First-principles data

1. interstitial H near the interface of amorphous SiO2 on amorphous InGaZnO4 (model 2), 3.5 Å into the amorphous InGaZnO4 from interface 2, bonded to 1 O at charge +1, bonded to 1 Ga + 1 In at charge -1: TASK (remark: one site in one model; one charge is only metastable; the glass itself may hold the carrier; not converged with the cell's size; its depth differs with its charge; the same calculation in HSE06 missed its lab check) E(+1/-1) − EV, with EV of amorphous InGaZnO4 2.72 eV
2. an O vacancy near the interface of amorphous Al2O3 on amorphous InGaZnO4, 0.7 Å into the amorphous InGaZnO4 from interface 2: HSE06 hybrid DFT (remark: one site in one model; one charge is only metastable; a lower structure may be missing; this method missed its lab check) E(+2/+1) − EV, with EV of amorphous InGaZnO4 4.18 eV